Computed values

Al3N4Y (Cm, no. 8), zirconium incorporated on the aluminum sublattice, ordered alloy, Wyckoff position 2a, coordinated by 4 N at an average distance of 1.95 Å; HSE06 (remark: this method missed its lab check on levels); zero-phonon energy for hole capture at a centre of charge 0 3.55 eV; lattice reorganization energy λ (h⁺ capture, initial q = 0) 0.86 eV; ⟨ħω⟩ (h⁺ capture, initial q = 0) 65 meV; lower-bound Huang-Rhys factor for capture of a hole by the defect with charge 0 13.2; ΔE_b (classical, nonradiative hole capture, q = 0) 2.08 eV; PL peak position for radiative hole capture by the 0 charge state 2.68 eV
CuAu-I AlAs2Ga, iron incorporated on the gallium sublattice, alloy with an ordered atomic arrangement; r²SCAN with HSE06 band edges (remark: this method missed its lab check on levels); zero-phonon line for electron capture in charge state 0 0.93 eV; d_FC (electron capture, initial charge state 0) 0.10 eV; emission linewidth at room temperature for electron capture by the 0 charge state 0.17 eV
CN4Si2 (Aea2, no. 41), magnesium incorporated on the silicon sublattice; r²SCAN with HSE06 band edges + a polaron self-interaction correction; zero-phonon line for electron capture in charge state -1 3.43 eV; d_FC (electron capture, initial charge state -1) 0.75 eV; ⟨ħω⟩ (e⁻ capture, initial q = -1) 92 meV; lower bound on the electron–phonon coupling strength (Huang–Rhys S) for electron capture at defect charge -1 8.1; classical barrier for nonradiative electron capture in the -1 charge state 2.40 eV; emission linewidth at room temperature for electron capture by the -1 charge state 0.64 eV
3C-CSi, rhodium incorporated on the silicon sublattice; DD-RSH-CAM (remark: a lower state may be missing); zero-phonon energy for hole capture at a centre of charge 0 1.83 eV; lattice reorganization energy λ (h⁺ capture, initial q = 0) 0.29 eV; ⟨ħω⟩ (h⁺ capture, initial q = 0) 84 meV; lower-bound Huang-Rhys factor for capture of a hole by the defect with charge 0 3.4; ΔE_b (classical, nonradiative hole capture, q = 0) 2.08 eV; PL peak position for radiative hole capture by the 0 charge state 1.55 eV